| Formula | System | Method | Remark | Result |
|---|---|---|---|---|
| an O vacancy near the interface of SiO2 on the polar faces of 4H-SiC | 3.1 Å into the amorphous SiO2 from interface 1, the Si face, (0001), of 4H-SiC against SiO2, total charge 0, reaction: Si-Si + HF → Si-F + H-Si | RPBE + transition-state theory with a kT/h prefactor | one path at one site in one model; not checked against measurements | log10 of the zero-point-corrected forward rate per second (at 125 °C) 7.3; log10 of the zero-point-corrected forward rate per second (at 400 °C) 9.8; log10 of the zero-point-corrected reverse rate per second (at 125 °C) -15.1; log10 of the zero-point-corrected reverse rate per second (at 400 °C) -3.4 |
| O vacancy close to the Si(110)/SiO2 interface | 5.0 Å into the amorphous SiO2 from interface 1, total charge 0, reaction: Si-Si + H2 → Si-H + H-Si | HSE06 + transition-state theory with a kT/h prefactor | one path at one site in one model; not checked against measurements | log10 of the zero-point-corrected forward rate per second (at 125 °C) -13.5; log10 of the zero-point-corrected forward rate per second (at 400 °C) -2.5; log10 of the zero-point-corrected reverse rate per second (at 125 °C) -18.8; log10 of the zero-point-corrected reverse rate per second (at 400 °C) -5.6 |
| a regular Si-O bond near the interface of SiO2 on Si0.75Ge0.25(001) strained to Si | 0.6 Å into the Si0.75Ge0.25 from interface 1, total charge 0, reaction: Si-O + HF → Si-F + H-O | r2SCAN+rVV10 + transition-state theory with a kT/h prefactor | one path at one site in one model; not checked against measurements | log10 of the zero-point-corrected forward rate per second (at 125 °C) 0.1; log10 of the zero-point-corrected forward rate per second (at 400 °C) 5.6; log10 of the zero-point-corrected reverse rate per second (at 125 °C) 9.0; log10 of the zero-point-corrected reverse rate per second (at 400 °C) 10.8 |
| triply O-backbonded Ge dangling bond near the interface of nitrogen-incorporated GeO2 on Ge(001) | 5.1 Å into the amorphous GeO2 from interface 1, total charge 0, reaction: Ge• + H2O → Ge-OH + H | HISS + transition-state theory with a kT/h prefactor | one path at one site in one model; the released atom ends up bonded, not free; an end point may not be fully relaxed; more than one step, with one saddle converged; not checked against measurements | log10 of the zero-point-corrected forward rate per second (at 125 °C) -6.8; log10 of the zero-point-corrected forward rate per second (at 400 °C) 1.5 |
| ordinary near-interface As–As bond in Al2O3/In0.5Ga0.5As(001) (As-terminated substrate) | 1.2 Å into the In0.5Ga0.5As from interface 1, the upper As-terminated (001) face of In0.5Ga0.5As against Al2O3, total charge 0, reaction: among the atoms of As-As + HCl, a step that breaks As-As and As-H and forms As-As and As-H | HISS + transition-state theory with a kT/h prefactor | one path at one site in one model; a more direct path may be much lower; not checked against measurements | log10 of the zero-point-corrected forward rate per second (at 125 °C) -9.6; log10 of the zero-point-corrected forward rate per second (at 400 °C) -0.2; log10 of the zero-point-corrected reverse rate per second (at 125 °C) -20.1; log10 of the zero-point-corrected reverse rate per second (at 400 °C) -6.4 |
| a Si dangling bond (backed by two Si and one Ge) near the interface of SiO2 on Si0.5Ge0.5(001) strained to Si | 0.8 Å into the Si0.5Ge0.5 from interface 2, total charge 0, reaction: Si• + HCl → Si-Cl + H | HSE06 + transition-state theory with a kT/h prefactor | one path at one site in one model; a route with other bond changes is lower; the released atom ends up bonded, not free; not checked against measurements | log10 of the zero-point-corrected forward rate per second (at 125 °C) 8.7; log10 of the zero-point-corrected forward rate per second (at 400 °C) 10.6; log10 of the zero-point-corrected reverse rate per second (at 125 °C) -3.4; log10 of the zero-point-corrected reverse rate per second (at 400 °C) 3.5 |
| Ga dangling bond back-bonded to three N atoms near the interface of SiO2 on the polar faces of Al0.25Ga0.75N | 0.6 Å into the Al0.25Ga0.75N from interface 1, the metal face, (0001), of Al0.25Ga0.75N against SiO2, total charge 0, reaction: among the atoms of Ga• + H2S, a step that breaks Ga-O and S-H and forms Al-S, Ga-O and O-H | HISS + transition-state theory with a kT/h prefactor | one path at one site in one model; a more direct path may be much lower; more than one step, with one saddle converged; not checked against measurements | log10 of the zero-point-corrected forward rate per second (at 125 °C) -3.1; log10 of the zero-point-corrected forward rate per second (at 400 °C) 3.6; log10 of the zero-point-corrected reverse rate per second (at 125 °C) -3.3; log10 of the zero-point-corrected reverse rate per second (at 400 °C) 3.6 |